Relaxed structures from a DFT study of Nb on Zr's site next to a vacancy of O in ZrO2 (P21/c); on the O site with 4 Zr at a mean 2.21 Å

They can include metastable forms, forms that only their symmetry keeps from distorting, and reference structures, such as a clean host or a free molecule. Many lattices were held, and may come from another functional. Learned potentials proposed many of the starting structures, and made any amorphous part.

A supercell with the defect (1 Nb, 95 O and 47 Zr atoms, charge -2, net moment 1 μB), relaxed in HSE06:
143
Lattice="-4.2917 -10.4497 -5.2508 4.2917 -10.4497 5.2508 -11.1685 5.2249 5.2802" pbc="T T T"
Zr -3.397 -10.224 -3.756
O -4.955 -9.113 -2.735
O -4.499 -11.785 -2.509
O -4.493 -6.581 -2.491
O -2.623 -14.775 -1.831
O -7.77 -9.546 -1.819
O -2.617 -9.543 -1.842
O -2.625 -4.357 -1.827
Zr -6.059 -10.672 -1.521
Zr -6.05 -5.445 -1.519
Zr -3.822 -13.281 -1.109
Zr -8.969 -8.056 -1.084
Zr -3.81 -8.067 -1.094
O -2.094 -17.383 -0.788
O -7.253 -12.164 -0.789
O -2.114 -12.156 -0.791
O -12.418 -6.918 -0.773
O -7.255 -6.935 -0.775
O -2.1 -6.944 -0.784
O -0.188 -19.617 -0.092
O -5.381 -14.397 -0.124
O -0.239 -14.399 -0.132
O -10.53 -9.177 -0.107
O -5.381 -9.179 -0.112
O -0.225 -9.173 -0.126
O -10.52 -3.961 -0.107
O -5.385 -3.966 -0.106
O -0.256 -3.962 -0.131
O -4.927 -11.714 0.128
O -10.075 -6.498 0.145
O -4.926 -6.5 0.149
O -3.05 -13.957 0.788
O -8.201 -8.729 0.807
O -3.048 -8.741 0.797
O -13.315 -3.532 0.808
O -8.194 -3.521 0.802
O -3.066 -3.512 0.826
Zr -1.32 -18.088 1.087
Zr -6.506 -12.843 1.113
Zr -1.334 -12.838 1.103
Zr -11.676 -7.612 1.107
Zr -6.495 -7.612 1.121
Zr -1.33 -7.618 1.108
Zr -11.64 -2.388 1.119
Zr -6.48 -2.402 1.117
Zr -1.354 -2.365 1.059
Zr -4.231 -15.454 1.528
Zr 0.906 -15.452 1.525
Zr -4.251 -10.229 1.537
Zr -9.402 -5.005 1.542
Zr -4.251 -5.001 1.548
Zr 0.908 -4.981 1.513
Zr -4.245 0.223 1.534
Zr -9.405 -10.222 1.552
Zr 0.933 -10.22 1.569
O -2.523 -16.572 1.839
O -2.549 -11.356 1.844
O -7.68 -11.323 1.848
O -2.54 -6.13 1.846
O -12.84 -6.115 1.863
O -7.688 -6.124 1.857
O -7.681 -0.915 1.852
O -2.545 -0.89 1.851
O -5.792 -14.329 2.504
O -0.658 -14.338 2.497
O -10.965 -9.098 2.522
O -5.808 -9.1 2.514
O -0.689 -9.113 2.501
O -10.958 -3.885 2.525
O -5.81 -3.882 2.524
O -0.659 -3.88 2.5
O -5.804 1.349 2.512
O -0.201 -6.58 2.749
O -5.351 -17.017 2.761
O -10.503 -11.775 2.78
O -5.361 -11.79 2.768
O -0.22 -11.796 2.755
O -10.514 -6.561 2.776
O -5.37 -6.567 2.796
O -10.507 -1.351 2.776
O -5.354 -1.341 2.768
O -3.469 -14.778 3.425
O -8.57 -14.724 3.418
O -3.484 -9.556 3.425
O -8.631 -9.538 3.44
O 1.672 -9.546 3.395
O -8.626 -4.319 3.427
O -3.482 -4.338 3.445
O -8.623 0.905 3.422
Zr -6.93 -15.899 3.739
Zr -1.769 -10.675 3.735
Zr -1.757 -5.454 3.731
Zr -6.945 -0.209 3.741
Zr -12.073 -10.669 3.754
Zr -6.928 -10.677 3.755
Zr -6.941 -5.46 3.772
Zr -12.077 -5.444 3.754
Zr -12.071 -0.224 3.757
Zr 0.521 -8.106 4.134
Zr -9.92 2.466 4.132
Zr -9.845 -13.322 4.178
Zr -4.673 -13.288 4.164
Zr 0.516 -13.264 4.166
Zr -4.682 -8.07 4.182
Zr -9.827 -8.046 4.186
Zr -9.826 -2.837 4.178
Zr -4.675 -2.836 4.177
O -2.968 -12.167 4.473
O 2.17 -12.207 4.469
O -8.125 -12.146 4.494
O -8.139 -6.916 4.489
O -2.968 -6.94 4.472
O -8.121 -1.711 4.483
O -6.221 -9.21 5.144
O -1.08 -9.186 5.132
O -6.247 -3.973 5.148
O -10.936 -11.71 5.406
O -5.776 -11.74 5.396
O -0.647 -11.719 5.392
O -10.953 -6.494 5.406
O -0.643 -6.478 5.387
O -10.939 -1.267 5.404
O -5.791 -1.266 5.4
O -10.904 3.935 5.398
O -5.79 -6.535 5.467
O -3.878 -8.754 6.04
O -9.089 -8.737 6.08
O 1.24 -8.726 6.056
O -9.051 -3.509 6.054
O -3.926 -3.454 6.069
O -9.086 1.732 6.079
Zr -2.189 -7.606 6.358
Zr -7.347 -2.385 6.385
Zr -7.355 -7.622 6.459
Zr -5.084 -10.226 6.798
Zr -5.143 -5.023 6.821
O -8.545 -11.351 7.115
O -8.563 -6.131 7.099
O -3.411 -6.14 7.108
O -8.548 -0.889 7.111
O -6.626 -9.127 7.764
O -6.679 -3.841 7.784
Nb -7.565 -5.594 8.836

A supercell with the defect (1 Nb, 95 O and 47 Zr atoms, charge -2, net moment 3 μB), relaxed in HSE06:
143
Lattice="-4.2917 -10.4497 -5.2508 4.2917 -10.4497 5.2508 -11.1685 5.2249 5.2802" pbc="T T T"
Zr -3.405 -10.245 -3.756
O -4.964 -9.119 -2.715
O -4.509 -11.78 -2.465
O -4.487 -6.584 -2.506
O -2.616 -14.777 -1.829
O -7.778 -9.55 -1.814
O -2.617 -9.554 -1.844
O -2.632 -4.369 -1.818
Zr -6.063 -10.669 -1.507
Zr -6.046 -5.446 -1.531
Zr -3.821 -13.284 -1.098
Zr -8.968 -8.057 -1.082
Zr -3.81 -8.071 -1.101
O -2.091 -17.407 -0.801
O -7.263 -12.164 -0.774
O -2.108 -12.161 -0.786
O -2.099 -6.955 -0.799
O -12.389 -6.949 -0.77
O -7.255 -6.932 -0.773
O -0.235 -9.166 -0.153
O -5.382 -14.403 -0.122
O -0.228 -14.396 -0.132
O -10.521 -9.184 -0.105
O -5.384 -9.18 -0.104
O -10.519 -3.966 -0.115
O -5.375 -3.955 -0.121
O -0.236 -3.976 -0.119
O -0.183 -19.579 -0.04
O -4.936 -11.721 0.147
O -4.921 -6.494 0.125
O -10.068 -6.5 0.151
O -3.051 -13.959 0.794
O -8.197 -8.736 0.812
O -3.055 -8.739 0.794
O -13.3 -3.556 0.804
O -8.189 -3.525 0.802
O -3.049 -3.503 0.803
Zr -1.311 -18.106 1.085
Zr -6.506 -12.851 1.117
Zr -1.338 -12.838 1.106
Zr -11.65 -7.617 1.121
Zr -6.485 -7.613 1.113
Zr -1.334 -7.62 1.094
Zr -11.646 -2.398 1.113
Zr -6.483 -2.391 1.109
Zr -1.322 -2.351 1.077
Zr -4.232 -15.461 1.533
Zr 0.911 -15.452 1.523
Zr -4.251 -10.23 1.543
Zr 0.914 -10.228 1.546
Zr -9.395 -5.008 1.544
Zr -4.239 -4.993 1.522
Zr 0.907 -4.997 1.521
Zr -4.241 0.227 1.532
Zr -9.4 -10.227 1.554
O -2.523 -16.564 1.835
O -2.551 -11.357 1.842
O -2.53 -6.119 1.829
O -7.69 -0.902 1.847
O -7.689 -11.343 1.856
O -12.822 -6.127 1.866
O -7.698 -6.145 1.877
O -2.541 -0.888 1.855
O -5.796 -14.329 2.511
O -0.654 -14.338 2.491
O -10.957 -9.107 2.528
O -5.813 -9.104 2.514
O -0.7 -9.106 2.489
O -10.95 -3.891 2.516
O -5.807 -3.885 2.51
O -0.647 -3.874 2.504
O -5.81 1.348 2.514
O -0.229 -11.798 2.749
O -5.358 -6.57 2.749
O -0.203 -6.572 2.746
O -5.345 -17.018 2.768
O -10.508 -11.79 2.778
O -5.363 -11.794 2.773
O -10.5 -6.569 2.786
O -10.509 -1.353 2.772
O -5.361 -1.343 2.765
O -8.627 -14.775 3.421
O -3.468 -14.777 3.426
O -3.483 -9.561 3.426
O 1.583 -9.596 3.429
O -8.62 -4.316 3.429
O -3.478 -4.332 3.423
O -8.632 0.902 3.43
O -8.624 -9.535 3.456
Zr -6.936 -15.902 3.731
Zr -1.765 -10.67 3.732
Zr -1.763 -5.451 3.726
Zr -12.08 -5.445 3.748
Zr -12.067 -0.223 3.749
Zr -6.935 -0.213 3.738
Zr -12.072 -10.679 3.756
Zr -6.926 -10.687 3.761
Zr -6.92 -5.451 3.758
Zr 0.485 -8.084 4.144
Zr -9.863 -13.335 4.192
Zr -4.673 -13.29 4.164
Zr 0.526 -13.266 4.151
Zr -4.685 -8.064 4.168
Zr -9.83 -8.049 4.195
Zr -9.828 -2.839 4.171
Zr -4.673 -2.839 4.167
Zr -9.871 2.421 4.184
O -8.127 -12.168 4.486
O -2.967 -12.166 4.473
O 2.195 -12.185 4.467
O -2.955 -6.951 4.453
O -8.12 -1.708 4.481
O -8.158 -6.884 4.553
O -6.207 -9.219 5.135
O -1.096 -9.182 5.136
O -6.242 -3.947 5.132
O -5.767 -6.505 5.345
O -10.937 -11.695 5.399
O -5.781 -11.741 5.399
O -0.64 -11.715 5.389
O -10.946 -6.496 5.413
O -0.636 -6.484 5.382
O -10.936 -1.272 5.4
O -5.788 -1.264 5.398
O -10.836 3.855 5.508
O -3.914 -3.507 6.05
O -9.089 -8.691 6.11
O -3.901 -8.731 6.056
O 1.226 -8.716 6.065
O -9.068 -3.504 6.062
O -9.033 1.678 6.062
Zr -7.372 -7.555 6.429
Zr -2.198 -7.606 6.359
Zr -7.352 -2.383 6.377
Zr -5.112 -10.215 6.799
Zr -5.153 -5.023 6.795
O -8.547 -11.349 7.101
O -3.364 -6.098 7.077
O -8.552 -0.902 7.118
O -6.685 -9.131 7.785
O -6.68 -3.855 7.765
O -6.041 -6.613 7.96
Nb -7.9 -5.585 8.544
